DFT results

Ga6Zn4O12S (I-43m) by HSE06 => calculated band gap Eg 4.02 eV
PrBr2Cl (P21/m) by PBEsol => f → unoccupied band transition energy within Hubbard-I 5.8 eV
Mg3Be8Al6Ge2N16 (C2/m) by a search for surface states (r²SCAN) => calculated extent of unoccupied surface states into the band gap 0.04 eV, calculated in-gap extent of occupied surface states above the bulk VBM 0.00 eV, calculated part of the energy gap Eg taken up by surface states 0.04 eV
HgMnTeO6 (P-31c) by r2SCAN => largest site-resolved magnetic moment 2.48 μB, spontaneous magnetization 0.00 T, energy gain of the FM state over the most stable alternative spin configuration -3 meV per magnetic atom
CuAu-ordered AlInAs2 by r2SCAN => cell volume per atom 25.5 Å3/atom
Al2Zn2S5 (I-4m2) by HSE06 => calculated band gap Eg 2.57 eV
spinel Ga2MgO4 by HSE06 => calculated Eg (direct) 5.15 eV, calculated electronic band gap Eg with SOC included 5.14 eV, density ρ 5.22 g/cm³, energy relative to the most stable decomposition products 17 meV/atom [measured: density = 5.298 g/cm³ (spinel, X-ray density)]
Ni8SiSe15 (Cm) by r2SCAN => compression modulus 80 GPa
Ga13In2Ni12Ti (F-43m) by r²SCAN+rVV10 => compression modulus 148 GPa
InPt2Hf2 (P42/mnm) by r2SCAN => compression modulus 169 GPa
Al2Ta3Ti5B8C2 (P63/mmc) by r2SCAN => shear modulus 194 GPa, E-modulus 451 GPa
Pt2VN (R3m) by r2SCAN => magnetic moment per atom 0.00 μ_B/atom
τ-Co23B6 (111) by r2SCAN => ΔE_H* (r2SCAN) -0.57 eV, ΔE_S* (r2SCAN) -2.41 eV, r²SCAN adsorption energy difference ΔE_H* − ΔE_S* 1.83 eV
Ga2SiO5 (Pnnm) by derived from HSE06, and from the study of self-trapping (r²SCAN, with the carrier's self-interaction removed), with any spin-orbit correction => calculated conduction band minimum relative to the small hole polaron level, with any spin-orbit correction to Eg 3.16 eV
Ir3Sn2O10 (Cmmm) by r2SCAN => compression modulus 253 GPa
Ag3Sr4As4 (P63/mmc) by r2SCAN => density ρ 5.56 g/cm³, energy relative to the most stable decomposition products 39 meV/atom, cohesive energy (E_coh) 3.43 eV atom⁻¹, density of states at the Fermi energy 0.34 per eV per atom